First-principles data

According to RPBE on r2SCAN geometries, a recoiling As atom in InGaAs2 (CuAu-ordered zinc blende structure, bonded to 2 Ga and 2 In, 144-atom cell at 0 K, kicked about 3° off [-1-1-1], 2° from pointing at a bonded neighbour, on a line that passes 0.1 Å from the In atom 2.6 Å ahead, one trajectory after a recoil of 11.9 eV) (remark: not checked against measurements) has an energy stored in the relaxed damage of 4.04 eV.

At the r2SCAN molecular dynamics level, a recoil event initiated on the oxygen sublattice of InGaZnO4 (layered, Ga/Zn-ordered structure, axes b < a < c, bonded to 2 Ga and 2 Zn, 182-atom cell at 0 K, kicked about 3° off [-100], 58° from pointing at a bonded neighbour, on a line that passes 0.5 Å from the Ga atom 3.9 Å ahead) (remark: not checked against measurements) shows an energy stored in the relaxed damage (after a recoil of 24.8 eV) of 5.11 eV.

At the HSE06 on r2SCAN geometries level, a recoil event initiated on the nitrogen sublattice of Si2N2O (Si2N2O-type structure (a > b > c), 3 Si neighbours, 200 atoms, 0 K, knock-on launched ≈3° from [-100], 76° off the nearest bonded-neighbour direction, 0.2 Å impact parameter with the N atom 3.9 Å ahead, single 18.8 eV recoil) (remark: not checked against measurements) shows an energy stored in the relaxed damage of 8.28 eV.